{"formula": "rhombohedral perovskite AlLaO3", "case": "manganese substituting for aluminum (MnAl), total magnetic moment 3 μB for q = +1 and 4 μB for q = 0", "xc": "r2SCAN meta-GGA", "remark": "this method missed its lab check", "(+/0) donor level above the valence band [eV]": 2.41, "donor ionization energy (+/0) [eV]": 1.98}
{"formula": "AlSb", "case": "calcium substituting for aluminum (CaAl)", "xc": "r2SCAN+rVV10 with HSE06 band edges", "remark": "not converged with the cell's size; spin-orbit coupling matters here, and is left out; a charge may not be stable; this method missed its lab check", "(+/0) donor level above the valence band [eV]": 0.10, "donor ionization energy (+/0) [eV]": 1.65}
{"formula": "ordered Ga0.875Al0.125As", "sg": "F-43m", "case": "rhenium substituting for gallium (ReGa), alloy with ordered site occupancy, 4a crystallographic site with 4 adjacent arsenic atoms, 2.46 Å away on average", "xc": "r2SCAN with HSE06 band edges", "remark": "spin-orbit coupling matters here, and is left out; less sure for a partly filled d or f shell; a charge may not be stable", "(2+/+) double donor level above the valence band [eV]": 0.00, "(2+/+) double donor level below the conduction band [eV]": 1.48}
{"formula": "monoclinic Ga2O3", "case": "hydrogen–sulfur defect pair (H_i–S_O), O site with 3 Ga ligands, mean bond length 1.91 Å, net spin moment 0 μB when the charge is +3 and 1 μB when it is +2", "xc": "r2SCAN meta-GGA", "remark": "one charge is never the lowest (negative U); the pair isn't bound at some charges; this method missed its lab check", "(3+/2+) triple donor level above the valence band [eV]": 0.69, "(3+/2+) triple donor level below the conduction band [eV]": 2.34}
{"formula": "galena (PbS)", "case": "interstitial carbon (C_i)", "xc": "HSE06 hybrid DFT", "remark": "a lower state may be missing; spin-orbit coupling matters here, and is left out; a charge may not be stable; this method missed its lab check", "(4+/3+) transition level above the valence band [eV]": 0.29, "(4+/3+) transition level below the conduction band [eV]": 0.52, "acceptor ionization energy (0/-) [eV]": 0.62, "(0/-) acceptor level below the conduction band [eV]": 0.18, "(-/2-) double acceptor level above the valence band [eV]": 0.64, "(-/2-) double acceptor level below the conduction band [eV]": 0.17}
{"formula": "Rh_i in a-Si:H ([H] = 10 at.%)", "case": "average of the lowest-energy sites of the cells", "xc": "r2SCAN meta-GGA", "remark": "not checked against measurements; a learned potential made the glass; a charge between them is left out, as it didn't stay on the guest", "(+/-) transition level above the valence band [eV]": 0.54}
{"formula": "GaN", "case": "vacancy–calcium defect pair (VGa–CaGa), total magnetic moment 1 μB for q = +1 and 0 μB for q = 0", "xc": "HISS", "remark": "the same atoms are lower as another defect; this method missed its lab check", "(+/0) donor level above the valence band [eV]": 1.38, "donor ionization energy (+/0) [eV]": 2.68}
{"formula": "InSb", "case": "beryllium substituting for indium (BeIn)", "xc": "DD-RSH-CAM + a hydrogenic model with r2SCAN's band mass", "remark": "an unsure finite-size correction; spin-orbit coupling matters here, and is left out; this method missed its lab check", "acceptor ionization energy (0/-) [eV]": 0.02, "(0/-) acceptor level below the conduction band [eV]": 0.42}